DFT results

r2SCAN meta-GGA gives ScPo (P63/mmc) a DOS near E_F (about ±0.2 eV) of 0.786 states/eV per atom.

As measured, unstrained SrO2 (tetragonal, I4/mmm) has a density of 4.78 g/cm³ (298 K). r2SCAN meta-GGA predicts that orthorhombic SrO2 (#63) (-1% equibiaxial strain in (001)) has a cell length c of 4.913 Å, a density ρ of 3.869 g/cc, an avg. NN distance r_NN of 1.818 Å, a shortest Sr nearest-neighbour distance of 2.470 Å, a distance from Sr to its farthest first-shell neighbor of 2.577 Å and a (001) out-of-plane strain of 0.402 %.